Simulation summary

PBEsol predicts that the band of the bend of OH bonded to Si (mixed with the motion of the slab's own bonds; Si-O stretch of OH bonded to Si; the lower in wavenumber of 2 such; 2 modes per cell) at the reacting site before the step O-HfCl3* + O → O-HfOCl2* + Cl (earlier: HfCl4 binds at O-H and loses Cl as HCl) on (101)-oriented alpha-cristobalite SiO2 with 4.9 Q3 Si-OH surface sites per nm² (simulation cell of 1.6 nm²) (remark: such values missed their lab check in r2SCAN+rVV10; less sure, as it couples to atoms that were held) has an intensity-weighted average harmonic wavenumber of 843 cm^-1.
r2SCAN predicts that B on Ga's site next to Mn on Ga's site in wurtzite GaN (P63mc) (charge -1, C1 symmetry, local vibrational mode: the 3rd highest of 7, mostly of atoms other than the defect's B, in a phonon gap) (remark: its lab check passed, but had no case like this) has a harmonic vibrational frequency of 513 cm^-1.
r²SCAN+rVV10 predicts that the band of the C-C stretch of CH bonded to two C (mixed with the bend of CH bonded to two C; the 3rd highest in wavenumber of 4 such; one mode per cell) at the reacting site after the step Si-H* + SiPh(OMe)3 → Si-SiPh(OMe)2* + MeOH on H/Si(100)-(2×1) at 1 ML coverage (one H on each dimerized Si) (simulation cell of 1.2 nm²) (remark: the product may have lower forms) has a harmonic frequency of 1325 cm^-1.
r²SCAN+rVV10 predicts that the band of the Mo-O stretch of O bonded to Mo (one mode per cell) at the reacting site before the step O-H* + O-MoO2Cl* → (O)2MoO2* + HCl (earlier: MoO2Cl2 binds at O-H and loses Cl as HCl) on hydroxylated monoclinic HfO2(001), with 7.6 bridging OH per nm² (1.1 nm² cell) (remark: such values missed their lab check in r2SCAN+rVV10) has a harmonic frequency of 993 cm^-1 and a harmonic frequency ω of the deuterated analog (D for H) of 993 cm^-1.